Q: What does PBE0@PBE give for CsRb3H4 (Pm-3m)?
A: The calculated widest gap in the density of states around EF is 4.108 eV and the calculated highest occupied to lowest unoccupied eigenvalue gap is 4.108 eV.

Task: estimate the GGA-PBE result for a neutral carbon vacancy (site 5 of 5) in SnSi4C5 (R3m) (30-atom cell) (remark: doubtful).
Answer: calculated widest gap in the density of states around EF 1.272 eV

Q: What does PBEsol0 give for a neutral zirconium vacancy in Ti3ZrO8 (Pmm2) (48-atom cell)?
A: The calculated widest gap in the density of states around EF is 4.420 eV and the calculated highest occupied to lowest unoccupied eigenvalue gap is 4.420 eV.

Task: estimate the GGA-PBEsol result for neutral oxygen at an interstitial site in GeSi7 (R3m) (32-atom cell).
Answer: calculated widest gap in the density of states around EF 0.430 eV and calculated highest occupied to lowest unoccupied eigenvalue gap 0.430 eV

As measured, Zn0.8Mg0.2O (alloy, wurtzite, P63mc) has an optical gap of 3.75 eV (film, 300 K, nominal composition, Mg fraction 0.1725 by EDX, Tauc plot of absorption).
Q: What does PBE+D4 give for aluminum incorporated on the zinc sublattice (site 1 of 4) in MgZn4O5 (R3m) (25% Al)?
A: The calculated widest gap in the density of states around EF is 0.337 eV and the calculated highest occupied to lowest unoccupied eigenvalue gap is 0.000 eV.

Q: What does DFT-LDA give for Hf3SnO8 (Immm)?
A: The calculated widest gap in the density of states around EF is 2.589 eV and the calculated highest occupied to lowest unoccupied eigenvalue gap is 2.589 eV.

Experimentally, SnO2 (P42/mnm) has a band gap of 3.6 eV (n-type).
Q: What does GGA-PBEsol give for a neutral oxygen vacancy in rutile SnO2 (24-atom cell)?
A: The calculated widest gap in the density of states around EF is 1.070 eV and the calculated highest occupied to lowest unoccupied eigenvalue gap is 1.070 eV.

Q: What does GGA-PBE give for As substituting for N (site 3 of 6) in InGa4YN6 (P3m1) (1 in 18)?
A: The calculated widest gap in the density of states around EF is 0.825 eV and the calculated highest occupied to lowest unoccupied eigenvalue gap is 0.825 eV.

Q: What does HSEsol give for Cu2CdO4 (I4_1/amd)?
A: The calculated widest gap in the density of states around EF is 2.191 eV and the calculated highest occupied to lowest unoccupied eigenvalue gap is 2.191 eV.

Q: What does PBEsol+D3(BJ) give for a neutral Si vacancy (site 2 of 2) in SnSi3O8 (Cmmm) (24-atom cell) (remark: doubtful: the moment doesn't fit the electron count, so bands are partly filled on this k-mesh)?
A: The calculated widest gap in the density of states around EF is 3.421 eV and the calculated highest occupied to lowest unoccupied eigenvalue gap is 0.000 eV.

Q: What does DFT-LDA give for a neutral native tellurium interstitial in ScSbSeTe2 (R3m) (35-atom cell)?
A: The calculated widest gap in the density of states around EF is 0.491 eV and the calculated highest occupied to lowest unoccupied eigenvalue gap is 0.491 eV.

Task: estimate the GGA-PBEsol result for a neutral Na-on-Cu antisite in Na2Cu2TeO6 (C2/m) (33-atom cell).
Answer: calculated widest gap in the density of states around EF 0.669 eV and calculated highest occupied to lowest unoccupied eigenvalue gap 0.155 eV